Computed values

formula	space group	case	method	remark	calculated band-gap energy [eV]	measured
indium aluminum phosphide (InAl5P6)	R3	fixed InGa5P6 cell	revM11	-	7.0	-
lanthanum hafnate (La2Hf2O7)	C2/m	fixed La2Ti2O7 cell	RS-DDH	-	6.1	La2Hf2O7 (pyrochlore, Fd-3m): optical gap = 5.55 eV (film, indirect, annealed at 950 C, transmittance Tauc plot)
SrMgZnAl2	Imm2	-	HISS	-	0.0	-
Al2As2InSb	Pm	-	PBEsol+SOC	doubtful: the gap is so narrow that the bands may be crossed or inverted	0.1	-
Ca-In-Al compound CaInAl	P-62m	-	HSEsol	-	0.0	-
Ti-Nb-Cr compound TiNbCr4	F-43m	-	DFT-HSE06	-	0.0	-
As2Ga4PSb	R3m	-	DFT-HSE06	-	0.4	-
manganese gallium germanide (MnGaGe)	P4/nmm	-2.4% isotropic strain within the (100) plane	HISS	-	0.0	-
Li3NbSe2Te2	Cmm2	-	HISS	-	2.8	-
Ta2TiNi	P4mm	-	HSEsol	-	0.0	-
GeSi3	P-4m2	-0.75% isotropic strain within the (001) plane	sX-LDA	-	0.6	-
magnesium zinc selenide (MgZn4Se5)	I-4	-	DFT-HSE06	-	2.6	-
AsGeMgP	I212121	fixed MgSnPAs cell	DFT-r2SCAN	-	1.0	-
Be3ZnS2Se2	R3m	-4.5% biaxial strain in the (0001) plane	DFT-r2SCAN	-	1.4	-
TaNbCN	Imm2	-	LDA+SOC	-	0.0	-
magnesium cadmium oxide (Mg2CdO3)	P-6m2	-	M11	-	8.2	-